Calculations on Sr2Cu3Co2N3 (space group Pc, no. 7) with r2SCAN meta-GGA yield a formation energy of -0.31 eV per atom.

Calculations on Al2ZrN3 (space group Immm, no. 71) with r2SCAN meta-GGA yield a formation energy of -1.33 eV per atom.

With r2SCAN+U+rVV10, we obtain for PbMnZrO5 (space group P3m1) a formation energy of -2.39 eV per atom.

Calculations on Fe3PtN (space group Pm-3m, no. 221) with r2SCAN meta-GGA yield a formation energy of -0.22 eV per atom.

Calculations on Sc2SnGe (space group P21/m) with r2SCAN meta-GGA yield a formation energy of -0.73 eV per atom.

With r2SCAN meta-GGA, we obtain for Si2BAs (space group Pna2_1, no. 33) a formation energy of -0.09 eV per atom.

With r2SCAN meta-GGA, we obtain for HfW2O6 (space group P2_1/c, no. 14) a formation energy of -2.63 eV per atom.

Calculations on Au2TaTe4 (space group I-42m, no. 121) with r2SCAN+rVV10 yield a formation energy of -0.15 eV per atom.